Computed values

Within r2SCAN, Ga2MgSr6 (Immm, orthorhombic) is found to have a plasma energy of 1.40 eV, a √⟨v_F²⟩ of 2.17 ×10⁵ m/s, a ρλ of 61.7 ×10⁻¹⁶ Ω m², a lowest Drude plasma frequency of 1.18 eV, a max. plasma freq. of 1.62 eV and a ρ × λ (best axis) of 56.3 ×10⁻¹⁶ Ω m².

AsNiP (Pmn21, orthorhombic) was studied in r2SCAN, where its elastic stiffness constant C44 equals 99.7 GPa, its elastic stiffness constant C55 equals 64.4 GPa and its elastic stiffness constant C66 equals 111 GPa.

Within r2SCAN, Na3Li3ZnF8 (R-3m) is found to have a Zn–F nearest-neighbor distance of 2.02 Å, a Li–F nearest-neighbor distance of 2.08 Å and a Na–F nearest-neighbor distance of 2.26 Å.

Within r2SCAN, N4PuSr2U (P2/m, monoclinic) is found to have a magnitude of ms(U) with SOC of 0.95 μ_B, a magnitude of ms(Pu) with SOC of 3.99 μ_B and a total spin magnetic moment with spin-orbit coupling of 5.73 μB per formula unit.